ordered Ba0.5Sr0.5F2 in No. 141, temperature: 300 K by r²SCAN → κph 4.7 W m-1 K-1, isotopically pure κph 4.7 W m-1 K-1, lattice thermal conductivity at a grain size of 100 nm 3.2 W m-1 K-1, lattice thermal diffusivity αL 2.2 mm²/s, heat capacity at constant volume (Cv) 2.12 MJ/(m³ K), mode-heat-capacity-weighted average anharmonic linewidth as a percentage of frequency 2.9
NaGe2N3 in Cmc21, at 300 K by r²SCAN → 50% thermal conductivity accumulation frequency 72 cm^-1, 90% thermal conductivity accumulation frequency 210 cm^-1
rock-salt PY in No. 225 by r2SCAN + SOC (remark: The undoped crystal's own electrons and holes change the coefficient by 10 μV/K or more up to 10²⁰ per cm³ at 300 K, up to 10²⁰ at 600 K and up to 10²¹ at 900 K, and the second set's often at heavier doping and lower temperature too. Those values, of which some even have their sign reversed, hang on the overlap, and on giving electrons and holes the same relaxation time. r2SCAN can close a real gap. HSE06 gives these bands no gap) → intrinsic Seebeck coefficient at 300 K with DOS scattering -6 μV/K, intrinsic Seebeck coefficient at 600 K with DOS scattering -13 μV/K, intrinsic Seebeck coefficient at 900 K with DOS scattering -18 μV/K
B19 MoRh by r²SCAN → wavenumber shift per unit pressure of the highest-lying mode 2.2 cm-1/GPa, −∂ln ν/∂ln V for the topmost phonon mode 2.94, lowest mode Grüneisen constant from 50 cm-1 upwards 1.34, K 286 GPa
BMg2N3Zn in No. 194, temperature: 600 K by r²SCAN → lattice contribution to the thermal conductivity parallel to a 17 W m-1 K-1, b-axis lattice thermal conductivity 17 W m-1 K-1, lattice thermal conductivity κl in the c direction 7.2 W m-1 K-1
AsCa2O7P in No. 8 by r²SCAN → phonon frequency ω of the mode with the highest Raman intensity 840 cm^-1, area percentage of the strongest Raman peak 13, differential Raman cross section per unit volume of the strongest line 27 ×10⁻⁹ per cm per sr, total Raman scattering efficiency 200 ×10⁻⁹ per cm per sr, directionally averaged high-frequency permittivity 2.77
kesterite Cu2ZnSnSe4 in I-4 by r²SCAN (remark: may be too low, without LO-TO splitting) → high-frequency edge of the phonon DOS 234 cm^-1
CdIn4P4Se in No. 160, temperature: 300 K by r2SCAN+rVV10 → median mean free path of heat carriers 99 nm, thermal-conductivity-weighted median phonon group velocity 2.0 km s⁻¹, median τ of heat-carrying phonons 51 ps
La2ScRhO6 in P21/c by r²SCAN → wavenumber of the most intense infrared band 516 cm^-1, integrated molar absorption coefficient of the strongest IR band 1408 km/mol, combined IR intensity of all vibrational modes 10059 km/mol, highest polar LO phonon frequency 667 cm^-1
BaIr4S8 in No. 12, mobile electrons by HSE06 + SOC → thermoelectric power at 900 K and a carrier density of 1e+18 cm⁻³ -732 μV/K, thermoelectric power at 900 K and a carrier density of 1e+19 cm⁻³ -534 μV/K, thermoelectric power at 900 K and a carrier density of 1e+20 cm⁻³ -337 μV/K, thermoelectric power at 900 K and a carrier density of 1e+21 cm⁻³ -142 μV/K
Cu2SnTe3 in No. 44 by r2SCAN+rVV10 → mean on-site force constant Φii of Cu 70 N/m, mean on-site force constant Φii of Sn 133 N/m, mean on-site force constant Φii of Te 119 N/m
NiTaTe5 in No. 63 by r2SCAN+rVV10 → one-dimensional rms displacement of Ni atoms at 0 K 0.042 Å, one-dimensional rms displacement of Ta atoms at 0 K 0.030 Å, one-dimensional rms displacement of Te atoms at 0 K 0.038 Å
C4NbTi4 in No. 87 by r²SCAN → superconducting transition temperature for μ* = 0.10 3.2 K, superconducting transition temperature for μ* = 0.16 0.80 K
TaNiB2 in Pnma by HSE06 + SOC → intrinsic Seebeck coefficient at 300 K with DOS scattering -7 μV/K, intrinsic Seebeck coefficient at 600 K with DOS scattering -13 μV/K, intrinsic Seebeck coefficient at 900 K with DOS scattering -12 μV/K
Ba3Mg2Sb4 in No. 12 by HSE06 + SOC → intrinsic carrier conc. (T = 300 K) 2.6e+19 cm⁻³, intrinsic carrier conc. (T = 600 K) 5.1e+19 cm⁻³, intrinsic carrier conc. (T = 900 K) 8.1e+19 cm⁻³
CuO14S2Tb2Te2 in No. 2, temperature: 300 K by r²SCAN → κph 2.3 W m-1 K-1, isotopically pure κph 2.3 W m-1 K-1, lattice thermal conductivity at a grain size of 100 nm 1.8 W m-1 K-1, lattice thermal diffusivity αL 1.0 mm²/s, heat capacity at constant volume (Cv) 2.20 MJ/(m³ K), mode-heat-capacity-weighted average anharmonic linewidth as a percentage of frequency 2.4